Calculated properties

At the r2SCAN+rVV10 level, rhombohedral Na₄Dy₃ScTe₈ (R-3m) shows an electron mass (in the ab plane) of 0.54 m_e and an electron mass (along c) of 0.89 m_e.
At the r2SCAN+rVV10 level, monoclinic C₈H₁₂N₆O₄ (P2₁/c) shows an electron mass (at 6° from the normal to the bc plane) of 1.7 m_e, an electron mass (at 6° from c) of 7.0 m_e and an electron mass (along b) of 29 m_e.